First-principles data

Mg6HfO8 [No. 225], at T = 300 K / r²SCAN / frequency below which heat is carried (50%): 88 cm-1 / frequency below which heat is carried (90%): 239 cm-1
FeZr2S4 [Cm], at 600 K / r²SCAN / frequency below which heat is carried (50%): 54 cm-1 / frequency below which heat is carried (90%): 103 cm-1
Sc2IrO6 [No. 136], at T = 300 K / r²SCAN / frequency below which heat is carried (50%): 73 cm-1 / frequency below which heat is carried (90%): 155 cm-1
NiCrO(PO4) [No. 15], at T = 600 K / r²SCAN+U / frequency below which heat is carried (50%): 94 cm-1 / frequency below which heat is carried (90%): 261 cm-1
CaAs2O6 [No. 193], at T = 300 K / r²SCAN / frequency below which heat is carried (50%): 96 cm-1 / frequency below which heat is carried (90%): 268 cm-1
tetragonal Y2Ge2O7, at T = 300 K / r²SCAN / frequency below which heat is carried (50%): 62 cm-1 / frequency below which heat is carried (90%): 125 cm-1
ordered NiGe0.5Si0.5 [No. 11], at T = 600 K / r²SCAN / frequency below which heat is carried (50%): 75 cm-1 / frequency below which heat is carried (90%): 175 cm-1
NiMnTeO6 [No. 102], at T = 600 K / r²SCAN+U / frequency below which heat is carried (50%): 93 cm-1 / frequency below which heat is carried (90%): 191 cm-1
Ba3Hf2O5S2 [No. 139], at T = 600 K / r²SCAN / frequency below which heat is carried (50%): 63 cm-1 / frequency below which heat is carried (90%): 266 cm-1
ordered Mg0.5Hg0.5Te [No. 160], at T = 300 K / r²SCAN+rVV10 / frequency below which heat is carried (50%): 33 cm-1 / frequency below which heat is carried (90%): 68 cm-1
BiI3-type AmI3, at T = 300 K / r²SCAN+rVV10 / frequency below which heat is carried (50%): 17 cm-1 / frequency below which heat is carried (90%): 41 cm-1
MoO3 [No. 7], at T = 300 K / r²SCAN / frequency below which heat is carried (50%): 84 cm-1 / frequency below which heat is carried (90%): 262 cm-1